Within DFT-PBEsol, CaIr₂O₆ (#162) (remark: doubtful) is found to have a C44 of 41.81 GPa, a polycrystalline Poisson's ratio ν (Hill average) of 0.323, a longitudinal wave speed cL in a polycrystal of 4.572 km s⁻¹, a S-wave velocity of the polycrystalline material of 2.337 km s⁻¹ and a Debye temperature from elastic wave velocities of 334.3 K.
RhIn4 (P4/mmm) was studied in DFT-PBEsol, where its V/N equals 23.7 A^3/atom.
Within DFT (LDA), the (010) facet of Ba₂AuCu (#38) (slab thickness = 11.3 Å) (remark: doubtful: it includes the strain energy of another functional's geometry) is found to have a γ_surf of 0.69 J/m^2.
Within DFT-r2SCAN, the (10-10) facet of La₂CrAl₃ (#194) (slab thickness = 9.9 Å) is found to have a workfunction of 2.78 eV.
A (100)-oriented film of CoAu₂Zn₅ (~8 Å thick, indexed on the ordered crystal's axes, outermost Au replaced by Pt) was studied in DFT-PBEsol, where its workfunction equals 4.60 eV.
Ag3Cu (R-3m) was studied in MACE-MPA-0 (machine-learned potential), where its V/N equals 16.6 A^3/atom.
Within PBEsol+D3, the (100) facet of Cs₂SnCl₃Br (#107) (slab thickness = 8.2 Å) (remark: doubtful: it includes the strain energy of another functional's geometry) is found to have a γ_surf of 0.26 J/m^2.
Within rVV10, a sheet of ScSbSe2Te (Cm) (2 layers) (remark: doubtful) is found to have an ionization energy of 4.23 eV.
Within rVV10+SOC, the (111) facet of Fe₃As (#221) (slab thickness = 4.1 Å) is found to have a workfunction of 4.64 eV.
Within DFT-r2SCAN, a Pt substitutional on Ag (Pt_{Ag}) (next to 10 Ag and 2 Ni) in NiAg₈ (#139) (1 in every 24 substituted) is found to have a ΔE_sub of -0.25 eV.
A neutral Zn vacancy (next to 2 Rh and 10 Zn) in RhZn7 (Fm-3m) (32-atom cell) was studied in DFT-HSE06, where its D(E) averaged from about 0.4 eV below to about 0.4 eV above EF equals 0.300 states/eV per atom.
Mg3BN3 (P63/mmc) was studied in optB88-vdW, where its theoretical largest Eg near the Fermi energy equals 1.437 eV and its theoretical HOMO-LUMO gap equals 1.437 eV.